Calculated properties

When a surface Co atom (bonded to 7 Si, and to Hf of the adsorbate; 0.5 Å below the adsorbate-free surface's top heavy atom) beside intact adsorbed HfI4 on bare CoSi2(111) slab whose topmost trilayer is Si–Co–Si (θ = 0.91 nm⁻²) is calculated with r2SCAN+rVV10 (remark: at best metastable, as a reacted form is lower), the shortest Co-Si bond distance is 2.21 angstrom, the length of the longest cobalt–silicon bond is 2.44 angstrom and the Co(surface)-Hf(adsorbate) bond distance is 2.54 angstrom.